Calculated properties

[harmonic transition-state theory on r²SCAN+rVV10//rev-vdW-DF2] the reaction MoCp2Cl2* + H* → MoCp2Cl* + HCl* on Mo(110) (remark: the same calculation in rev-vdW-DF2 missed its lab check on barriers; an adsorbate's ring lies on the surface, and has nearly left its metal; the barrier may be far too high, as the path may not begin at the reactant's lowest pose; the path's real top is probably higher; probably too high; only an estimate, as no saddle converged): log10 of the reverse rate coefficient in s⁻¹ per surface site at 300 °C, for unit coverages of the reacting species = -21.1
[harmonic transition-state theory on rev-vdW-DF2] AlCl3(ads) → AlCl2(ads) + Cl(ads) on Ir(111) at an AlCl precoverage of 4.8 nm⁻², slab cell with a surface area of 1.03 nm² (remark: this method missed its lab check on clean surfaces' barriers): log10 of the reverse rate coefficient in s⁻¹ per surface site at 300 °C, for unit coverages of the reacting species = 10.1, log10(s_r) at 300 °C, with s_r the reactive sticking coefficient without blocking by the layer = 0.0
[harmonic transition-state theory on optB88-vdW//rev-vdW-DF2] the reaction Ru(Me-amd)2(CO)2* → Ru(Me-amd)(CO)2* + Me-amd* on Ru(0001), Me-amd: N,N'-dimethylacetamidinate (remark: the same calculation in rev-vdW-DF2 missed its lab check on barriers; a ligand is bound by another atom than usual; DFT didn't follow the whole path): log10 of the reverse rate coefficient in s⁻¹ per surface site at 300 °C, for unit coverages of the reacting species = 5.8